Computed values

trigonal ordered CdS0.5Se0.5 in P3m1, at p = 1.5 GPa; DFT (PBE); calculated energy band gap 0.84 eV
hexagonal potassium nitride in P63/mmc; DFT-LDA; unit cell dimension a 4.976 angstrom; lattice constant c 8.592 angstrom; crystallographic density D_x 2.367 g/cm3; average nearest-neighbor distance ⟨d_NN⟩ 2.797 angstrom
SrZrSi2 in Amm2; DFT (PBEsol); K_0 61 GPa
A15 Mo3Ga; DFT-LDA; density of electronic states g(E) within roughly 0.2 eV on either side of the Fermi level 0.472 states/eV per atom
zinc-blende aluminium phosphide, (110) in-plane biaxial strain of +1.6%, no out-of-plane cell relaxation; DFT (PBE) (remark: without LO-TO splitting); highest optical phonon frequency at Γ 413 cm-1 [experiment: unstrained AlP (F-43m): zone-centre TO phonon 54.6 meV (300 K)]
tetragonal LaPbAlNbO6 in I-4m2; optB86b-vdW; calculated energy band gap 0.00 eV
hexagonal Mg3Si in P63/m; DFT (PBE); calculated energy band gap 0.00 eV
tetragonal Ga2S2Te in I41md; r2SCAN meta-GGA (remark: doubtful: it includes the strain energy of another functional's geometry); formation energy -0.70 eV per atom
hexagonal Mn4HgPb in P-6m2, -1.2% isotropic strain within the (10-10) plane; DFT (PBEsol); lattice constant c 5.394 angstrom; crystallographic density D_x 10.82 g/cm3; average nearest-neighbor distance ⟨d_NN⟩ 2.611 angstrom; distance from mercury to the closest atom in its first coordination shell 2.618 angstrom; maximum first-shell Hg–neighbour separation r_max 2.953 angstrom; strain along the (10-10) plane normal 0.918 %
β-cobalt aluminide, +0.5% isotropic strain within the (110) plane; DFT (PBEsol); density of electronic states g(E) within roughly 0.2 eV on either side of the Fermi level 0.457 states/eV per atom; mean carrier speed at the Fermi energy 3.056 10⁵ m/s
Al5ZnO8 in F-43m; vdW-DF-C09 (remark: doubtful: it includes the strain energy of another functional's geometry); formation energy -2.93 eV per atom
2H-silicon carbide, initially wurtzite; PET-OMat-S (machine-learned potential); isotropic shear modulus μ (Hill approximation) 186.4 GPa; E_VRH 431.0 GPa; energy relative to the Imm2 phase -335.8 meV/atom [experiment: SiC (phase not stated): shear modulus 170 GPa (ceramic, sintered plate, average of nine points, ultrasonic pulse-echo), Young's modulus 420 GPa (fibre)]
tetragonal GaAl6Sb7 in I-4m2; DFT (PBE); average volume per atom 30.4 Å³ per atom
trigonal Hf3NbFe8 in P3m1; SCAN; magnetic moment 1.23 μB/atom
trigonal YInAlN3 in P-3m1, P-3m1 chemical order, 33% hetero-pairs; DFT (PBEsol) (remark: doubtful: it includes the strain energy of another functional's geometry); formation energy -1.05 eV per atom
monoclinic CoAu2Ag in C2/m, +1.6% [100] uniaxial strain, lateral dimensions fixed; PET-OMat-S (machine-learned potential); E_strain 2.055 meV/atom; applied uniaxial stress (σ > 0 for tension) 2.427 GPa
orthorhombic ZrSi2NbN4 in Cmmm; DFT (PBEsol); calculated energy band gap 0.00 eV
ZrSe2 in P42/nmc; rVV10 (remark: doubtful: it includes the strain energy of another functional's geometry); energy relative to the Pca21 phase 126.5 meV/atom
tetragonal Ni8CN in P4/mmm, spin polarization neglected; DFT (PBE); average volume per atom 10.4 Å³ per atom
Mn2NiO3 in P-3m1; HSE06 hybrid DFT; magnetic moment 2.00 μB/atom
monoclinic ordered K3Ta0.5Nb0.5O8 in C2, (001) in-plane biaxial strain of -3%, no out-of-plane cell relaxation; DFT (PBE); E_strain 8.864 meV/atom; avg. in-plane stress (+ = tension) -2.765 GPa
tetragonal Ti5CoSb2 in I4/mcm, +1.5% isotropic strain within the (100) plane; PET-OMAD-S (machine-learned potential); E_strain 4.883 meV/atom; avg. in-plane stress (+ = tension) 3.002 GPa
alpha-quartz silicon dioxide in P3221; MACE-MPA-0 (machine-learned potential); energy relative to the P21 phase 8.11 meV/atom
cubic titania in Fd-3m, (001) in-plane biaxial strain of +3%, no out-of-plane cell relaxation; rigid-ion Morse (force field); E_strain 23.72 meV/atom; avg. in-plane stress (+ = tension) 5.122 GPa
trigonal NbWSTe3 in P3m1; vdW-DF-cx; average volume per atom 23.8 Å³ per atom
hexagonal MnMoP2 in P-6m2, at p = 3 GPa; DFT (PBEsol); unit cell dimension a 3.182 angstrom; lattice constant c 11.75 angstrom; crystallographic density D_x 6.858 g/cm3; average nearest-neighbor distance ⟨d_NN⟩ 2.316 angstrom; mean P-site bond distance (CN = 6) 2.354 angstrom
spinel cadmium indate in Fd-3m; AM05; electron band mass 0.14 m_0
hexagonal Li2AuAgZn2 in P-6m2; SevenNet-l3i5 (machine-learned potential); isotropic shear modulus μ (Hill approximation) 11.94 GPa; E_VRH 33.75 GPa; C11 97.60 GPa; C12 73.14 GPa; C13 34.86 GPa; C33 106.2 GPa
cubic calcium sulphate in F-43m, at p = 2 GPa; DFT (PBEsol); unit cell dimension a 8.359 angstrom; crystallographic density D_x 1.548 g/cm3; average nearest-neighbor distance ⟨d_NN⟩ 1.587 angstrom; distance from calcium to the closest atom in its first coordination shell 2.144 angstrom; maximum first-shell Ca–neighbour separation r_max 2.144 angstrom; volume change -3.703 % [experiment: CaSO4 (CaSO4 II (anhydrite), Cmcm) at ambient pressure: density 2.96 g/cm³]
monoclinic ZrMoO5 in Pm; HSE06@PBE; calculated energy band gap 2.42 eV
cubic tin monotelluride in Fm-3m, lattice fixed to that of GeTe; DFT (PBEsol); average nearest-neighbor distance ⟨d_NN⟩ 2.955 angstrom; mean Sn-site bond distance (CN = 6) 2.955 angstrom
monoclinic ordered Hf0.5Ti0.5O2 in C2/m, uniaxial strain ε = +3% along [010]; DFT (PBEsol); electron band mass 0.78 m_0